With optB86b-vdW on r2SCAN geometries, we obtain for Os on C's site in V2AlC in P63/mmc (remark: not checked against measurements) a solution energy of Os relative to bulk Os and diamond of 6.19 eV.